Compound  Space group  Case  Theory  Result
ordered Rb₀.₅K₀.₅HI₂  I222  -  HSE  softest optical mode frequency at q = 0 (negative if unstable) 22.78 cm^-1
Ti₃Co₂Ag  P4/mmm  -  optPBE-vdW  magnetic moment 0.4 μ_B/atom
ordered Cs₀.₅K₀.₅Cl₀.₅I₀.₅  R3m  -  HISS  theoretical band gap 5.2 eV
Sn7Si9  R3m  on the lattice of Ge7Si9  r²SCAN  average nearest-neighbor distance 2.351 Å; mean Sn-site bond distance (CN = 4) 2.515 Å